Simulation summary

With HSE06 ΔSCF on r²SCAN+rVV10 geometries, we obtain for a Ta atom (in Cl4Ta; bonded to 4 Cl, and to 2 O of the surface) of reacted TaCl5 (split into Cl4Ta (on In and O) and Cl (on In)) on bare bixbyite In2O3(111) (coverage 0.56 per nm²) (remark: not checked against measurements; other products may be lower; less sure for a transition metal in a compound) a shift in Ta 4f7/2 core ionisation energy relative to tantalum attached to 5 Cl in TaCl5 gas of -2.39 eV.

With RPBE ΔSCF on r²SCAN+rVV10 geometries, we obtain for a surface Ta atom (bonded to 5 N, and to Si of the adsorbate; 0.5 Å below the adsorbate-free surface's top heavy atom) beside reacted SiI4 (split into I2Si (on Ta) and 2 × I (on Ta)) on distorted form of the adsorbate-free c-TaN(100) surface (coverage 0.65 per nm²) (remark: its lab check passed, but had no case like this; the thin slab distorts; the surface is metastable, as it has a lower form; the slab is probably too thin, so it may be 0.4 eV off; other products may be lower) a Ta 4f7/2 relative binding energy (substrate line set to zero) of -0.48 eV.

Calculations on a Ta atom (in C8H24N4Ta; bonded to 4 N, and to 2 O of the surface) of the adsorbed product of the step O-H* + Ta(NMe2)5 → O-Ta(NMe2)4* + HNMe2 on hydroxyl-covered monoclinic HfO2(-111) with OH densities of 2.3 nm⁻² (terminal) and 2.3 nm⁻² (bridging) (coverage 0.76 per nm²) with PBEsol ΔSCF on r²SCAN+rVV10 geometries (remark: not checked against measurements; the product may have lower forms; less sure for a transition metal in a compound) yield a Ta 4f7/2 binding-energy shift from the gas-phase Ta(NMe2)5 reference (Ta bonded to 5 N) of 0.72 eV.

Calculations on a Ta atom (in C12H29N3Ta; bonded to 3 N, and to N of the surface) of the adsorbed product of the step N-H* + Ta(NtBu)(NEt2)3 → N-Ta(NtBu)(NEt2)2* + HNEt2 on β-Si3N4 (0001) with surface densities of 6.0 nm⁻² for NH2 and 6.0 nm⁻² for NH (coverage 0.67 per nm²) with HSE06 ΔSCF on r²SCAN+rVV10 geometries (remark: not checked against measurements; the product may have lower forms; less sure for a transition metal in a compound) yield a core-level Ta 4f7/2 binding-energy shift (relative to Ta bonded to 4 N in gaseous Ta(NtBu)(NEt2)3) of -0.56 eV.